Simulation summary

formula	symmetry	case	functional	remark	result
CuAu-I AlGaAs2	-	Pd interstitial, an ordered alloy, in the growth that favours it most, with chemical potentials relative to the elements of -0.75 eV for Pd	r²SCAN with HSE06 band edges	a lower state may be missing; the defect may not keep this charge in a larger cell; not checked against measurements	formation energy with Fermi level at valence band top (charge +2) 2.06 eV
NiSi	#62	As–N complex, with As substituting for Si and N sitting off-center in the Ni vacancy,, MnP type structure, 96-site supercell, 3.14 Å apart, on lattice sites 2.39 Å apart, sharing no host neighbours, N beside 3 Si and 1 Ni	RPBE on rescaled r²SCAN geometries	not checked against measurements; may include binding to the vacancy beside N; the interaction reaches far, so further shells and periodic images may matter	binding energy (positive if they attract) 0.248 eV
CuCl2 (bulk)	C2/m	etch reaction CuCl2(s) + Htfac(g) → CuCl(tfac)(g) + HCl(g) (tfac = trifluoroacetylacetonate)	RPBE//r²SCAN+rVV10	only r2SCAN+rVV10 has a lab check's verdict	overall reaction energy per atom removed 0.49 eV
B1 PbSe	-	Pb-site Y	r²SCAN+rVV10	-	Bader charge of the Y atom (defect charge +1) 1.95 e
β-Si3N4(0001) slab carrying 6.0 OH and 6.0 NH per square nanometer	-	one impact of a neutral 25 eV Ar atom, incident along the normal, aimed at a point 0.1 Å from the highest Si atom, on a line that passes 0.96 Å from O 1.2 Å above the top and 1.84 Å from H 1.1 Å above the top, slab at 0 K, at the moment of the greatest force on the projectile	PBEsol on r²SCAN geometries	not checked against measurements; one trajectory, not a mean	potential energy (relative to the slab at rest and the projectile far away) 5.75 eV
fluorinated α-Al2O3(0001) with 10.2×10¹⁴ F/cm²	-	reaction Al(acnac)3* → Al vacancy + Al(acnac)3(g) (acnac = 4-iminopent-2-en-2-olate) at a top Al atom (originally bonded to 3 F and 3 O), in a rebuilt form of the surface, 1.37 nm² cell	HSE06-D3(BJ)//r²SCAN+rVV10	not checked against measurements; a state may be metastable; crowded by its periodic images; the surface has many rebuilt forms, and lower ones may exist	desorption energy of the etch product 6.58 eV
amorphous In-Zn-O with In:Zn = 2:1	-	In atom (bonded to 5 O; to 6 O without the defect; 2.44 Å from the defect) at an O vacancy with one H 2.7 Å away (charge -1; as H on metal; the missing O was bonded to 3 In and 1 Zn; the metals nearest to the vacant site are In at 1.5 Å, In at 2.1 Å, Zn at 2.2 Å, In at 2.4 Å and In at 3.7 Å)	r²SCAN	not checked against measurements; a learned potential made the glass; it may ionize in a larger cell; metals trap two of the electrons, and in HSE06 such forms are almost never as stable as charge +1; without the cell's charged background, about 0.2 eV higher per unit of positive charge; with the core hole its sign may differ	initial-state In 1s binding-energy shift (relative to its element's mean in the defect-free film) 0.32 eV; initial-state In 1s binding-energy shift (relative to the same atom without the defect) 0.27 eV
Ta diffusion along the Σ13 (31-40)[0001] symmetric tilt grain boundary in hcp Ru	-	-	GGA-PBEsol	the same calculation in r2SCAN missed its lab check	segregation energy from its most stable site in bulk Ru (negative if bound) -1.00 eV
bare C54-TiSi2(001)	-	reacted Ti(NEtMe)4 (split into C9H24N3Ti (on Si and Ti) and C3H8N (on Ti)), coverage 0.64 per nm²	r²SCAN on r²SCAN+rVV10 geometries	the thin slab distorts; the surface is metastable, as it has a lower form; other products may be lower	work function with the adsorbate 3.21 eV
HfF4 surface with (-111) orientation	-	reaction Hf(Me2amd)* + F* + H(Me2amd)(g) → Hf(Me2amd)2* + HF(g) (Me2amd = N,N'-dimethylacetamidinate) at a top Hf atom (originally bonded to 6 F), 1.78 nm² cell	HSE06-D3(BJ)//r²SCAN+rVV10	not checked against measurements	reaction energy of the ligand's uptake -0.07 eV
ZrHfO4	#7	Hf-site Ta adjacent to the O vacancy, an ordered alloy, in its lowest form at each charge	DD-r²SCAN	not checked against measurements	transition level above valence band (+1/0) 4.91 eV; pressure coefficient of the transition level's height above the valence band (+1/0) 11 meV/GPa; pressure coefficient of the transition level's depth below the conduction band (+1/0) 3 meV/GPa
clean Ag(111) surface	-	C atom (in C2H5Zn; bonded to 2 H, C and Zn) of the adsorbed product of the step ZnEt2 → ZnEt* + Et*, coverage 0.87 per nm²	PBEsol ΔSCF on r²SCAN+rVV10 geometries	not checked against measurements; the product may have lower forms	core-level C 1s binding-energy shift (relative to C bonded to 2 H, C and Zn in gaseous ZnEt2, after adding the adsorbate-free surface's work function) -1.64 eV
amorphous In-Ga-O with In:Ga = 1:2	-	O atom (bonded to 2 In and 2 Ga at 1.85 to 2.21 Å), defect-free, quenched sample 5	r²SCAN with semicore states	such values missed their lab check; a learned potential made the glass	quadrupole coupling C_Q of ¹⁷O -2.04 MHz
(101)-oriented alpha-cristobalite SiO2 with 4.9 Q3 Si-OH surface sites per nm²	-	band of the Hf-O stretch of OH bonded to Hf (mixed with the bend of OH bonded to Hf; the lower in wavenumber of 2 such; 2 modes per cell) at the reacting site before the step Hf-O-H* + HfCl4 → Hf-O-HfCl3* + HCl (earlier: HfCl4 binds at O-H and loses Cl as HCl, then H2O replaces the grafted group's Cl with OH, releasing HCl (three times)), 1.6 nm² cell	GGA-PBEsol	-	mean length of the stretching bonds 2.028 Å
Y-O bond scission in Y(OH)2(H2O)-OSi(OH)3 (Y silicate cluster model) by H2O2 in water without O-O bond cleavage	-	3 further explicit waters, etchant at 1 mol/L, a path on which the metal first binds the new group	r²SCAN-D4/SMD//B3LYP-D4	this method missed its lab check; the change with temperature is unreliable; the metal has fewer neighbors than in many solids, so may react far more easily than its film; the metal may hold too few waters; ωB97M-V's barriers on metals are below measured ones; forms with a further bridge, which can be much lower, were left out	log10 of the Eyring rate per bond in s⁻¹ (80 °C, 1 mol/L of etchant) 8.2
hydroxylated (0001) slab of hexagonal La2O3 (OH coverage: 10.0 nm⁻²)	-	surface O atom (bonded to 3 La, and to Al of the adsorbate; 0.3 Å below the adsorbate-free surface's top heavy atom; one of 2 alike) beside the adsorbed product of the step O-H* + O-AlEt2* → (O)2AlEt* + C2H6 (earlier: AlEt3 monomer binds at O-H and loses Et as C2H6), coverage 0.83 per nm²	r²SCAN ΔSCF on r²SCAN+rVV10 geometries	its lab check passed, but had no case like this; one of several forms of this termination; the surface is metastable, as it has a lower form; the substrate's O line converged slowly; the product may have lower forms; a little less sure, as it converged slowly	core-level O 1s binding-energy shift (relative to the substrate's own line) 0.46 eV; final-state (screening) part of the O 1s shift (relative to the substrate's own line) 0.56 eV
extra N atom at an interstitial site near the amorphous Al2O3/amorphous InGa3Zn2O8 interface	-	0.7 Å into the amorphous InGa3Zn2O8 from interface 2, bonded to 1 In + 2 O at charge +3, bonded to 1 Ga + 1 O + 2 Zn at charge -1, Fermi level at the VBM of amorphous InGa3Zn2O8, against N2 molecules	HISS	one site in one model; includes a wider rearrangement of the stack; not converged with the cell's size; not checked against measurements	formation energy (charge +3) -4.81 eV
Ni at the Σ5 (210)[001] symmetric tilt grain boundary in fcc Al	-	interstitial, 1.12 solute atoms per nm²	r²SCAN	-	shortest Ni-Al distance 2.40 Å; expansion normal to the boundary, relative to the clean one 0.05 Å
monoclinic HfO2	P21/c	F on O's site next to Sc on Hf's site, in its lowest form at each charge	HSE	the supercell may bias an open shell's anisotropy; not checked against measurements	lowest principal value of the elastic dipole (positive if it expands the crystal) (charge -1, Fermi level at the valence band top) -1.1 eV; middle principal value of the elastic dipole (positive if it expands the crystal) (charge -1, Fermi level at the valence band top) -0.3 eV; highest principal value of the elastic dipole (positive if it expands the crystal) (charge -1, Fermi level at the valence band top) 6.8 eV
4H-SiC	#186	Si-site vanadium adjacent to the H interstitial, 4H polytype, charge -1, nearly C3v symmetry, local vibrational mode: the 3rd highest of 3	HSE06 at r²SCAN's lattice	-	harmonic wavenumber 1212 cm-1
bare Si(100), with buckled dimers (p(2×2))	-	one impact of a neutral 50 eV Ar atom, incident at 30° from the normal, on a line that passes 0.69 Å from Si at the top and 1.27 Å from Si 1.4 Å below the top, slab at 0 K, depths below the host's highest atom, negative above it	r²SCAN molecular dynamics	one trajectory, not a mean	kinetic energy of the slab (at 562.3 fs) 10.25 eV; kinetic energy of the slab (at 688.3 fs) 8.97 eV
amorphous Ga-Zn oxide (Ga:Zn = 2:1)	-	Zn atom (bonded to 3 O; 3.65 Å from the defect) at an O vacancy (charge +2; the missing O was bonded to 2 Ga and 1 Zn; nearest metals Zn at 1.8 Å, Ga at 2.1 Å, Ga at 2.6 Å, Zn at 3.0 Å and Ga at 3.3 Å)	HSE06 on r²SCAN geometries	such values missed their lab check; a learned potential made the glass	quadrupole coupling C_Q of ⁶⁷Zn 48.9 MHz
bixbyite In2O3	#206	In-site Zn, on the In site with 6 O neighbours at a mean 2.19 Å, net spin 2 μB at charge +1 and 1 μB at charge 0	HISS	the same atoms are lower as another defect; the host also self-traps holes; such values missed their lab check	vertical photoionization energy (hole release from charge +1) 2.37 eV
near-interface V_Si decorated with H at the HfSiO4–Si(001) interface	-	3.1 Å into the Si from interface 1, the upper (001) face of Si against HfSiO4	HSE	one site in one model; its depth differs with its charge; this method missed its lab check	transition level above valence band of Si (+1/0) 0.25 eV
decomposition of N2O* to NO* + N* on the (110) surface of molybdenum precovered with ethylbenzene at 1.7 molecules per square nanometer	-	1.75 nm² cell, PhEt: ethylbenzene	harmonic transition-state theory on RPBE//rev-vdW-DF2	the search may have missed a lower arrangement of the layer	log10 of the backward rate constant in s⁻¹ (300 °C, per site at unit coverages) -9.1; log10 of the reaction probability per collision from the gas (300 °C, if the layer doesn't block it) 0.0
first transition state in the aqueous cleavage of the Si-O bond of Si(OH)3-OSi(CH3)3 (a cluster model of a silylated oxide or low-k film) by acid hydrolysis with H3O⁺	-	3 further explicit waters, etchant at 1 mol/L, associative path; at this point: Si-O forms and 2 H transfers	ωB97M-V/SMD//B3LYP-D4	-	Si-O Wiberg bond order (bond to the leaving group) 0.53; intrinsic atomic orbital charge on the central Si 1.89 e; intrinsic atomic orbital charge on the leaving O -0.88 e; Si-O Wiberg bond order (forming bond) 0.28
single H atom bound to the Ir(211) slab already carrying 2.2 C2H5C5H4 fragments per nm²	-	1.82 nm² cell	r²SCAN+rVV10//rev-vdW-DF2	the same calculation in rev-vdW-DF2 missed its lab check on clean surfaces; the clean surface's cell may differ in width	change in adsorption energy from the clean surface (positive if weaker) 0.17 eV
indium on the hafnium site near the interface of a-HfO2 on a-In2O3	-	2.2 Å into the amorphous HfO2 from interface 1, at a site bonded to 6 O	TASK	one site in one model; involves a charge at which the stack's own anions bond to each other; the same calculation in HSE06 missed its lab check	effective correlation energy U (charge 0) -0.37 eV
an O vacancy with added 2 F near the interface of monoclinic HfO2(001) on amorphous SiO2	-	5.9 Å into the monoclinic HfO2 from interface 1	HISS	one site in one model; shallow levels aren't counted; its depth differs with its charge	stable charge with the Fermi level at the VBM of monoclinic HfO2 2 e; stable charge with the Fermi level at the CBM of monoclinic HfO2 -2 e
Si3N4/Al0.25Ga0.75N structure with polar interfaces	-	N atom (bonded to 2 Al at 1.90 to 1.96 Å and 2 Ga at 1.92 to 1.95 Å; 2.3 Å from the defect's centre; 5.9 Å into the Al0.25Ga0.75N from the interface at the N face (000-1) of Al0.25Ga0.75N) at interstitial H (charge -1; 4.6 Å into the Al0.25Ga0.75N from the interface at the N face (000-1) of Al0.25Ga0.75N) in a stack	HSE06 ΔSCF	atoms' shifts narrowly missed their lab check; one small model of the interface	core-level N 1s binding-energy shift (relative to the mean line inside the Al0.25Ga0.75N without the defect) -0.71 eV
an antiparallel bilayer of MgCl2 on PtS2 in AbC CbA stacking	-	sites lettered from the bottom, anions in capitals, strained to a common lattice	r²SCAN+rVV10	not checked against measurements	energy relative to AbC AcB stacking 55.31 meV per unit cell; interlayer spacing between the facing atomic planes 3.723 Å; electrostatic potential step (vacuum above minus below) 59.9 mV
rutile TiO2–ZrO2 with (101) superlattice ordering	-	1 and 3 cation planes in turn, stress-free, space group Pc, the ideal rutile cell's axes	r²SCAN+rVV10	not checked against measurements	lattice constant a 4.786 Å; lattice constant b 4.802 Å; lattice constant c 3.186 Å; volume per formula unit 36.61 Å³; largest deviation of a cell angle from 90° 0.3 degrees